DFT results

r2SCAN predicts that Hf2Ti2O (P4/mmm) (lattice fixed to that of Hf2Zr2O) has a lowest optical phonon at the zone centre (negative if imaginary) of 81.17 cm⁻¹.
PBEsol predicts that Mg2GeO4 (Imma) has a formation energy of -2.4 eV/atom.